Calculated properties

formula  space group  functional  computed E_gap [eV]
C5H12ClN  P21/c  hybrid DFT (HSE06)  5.93
KAlGeO4  P63  hybrid DFT (HSE06)  5.70
WAlSi  Fdd2  DFT (r2SCAN)  0.00
YInP2O8  No. 119  hybrid DFT (HSE06)  5.29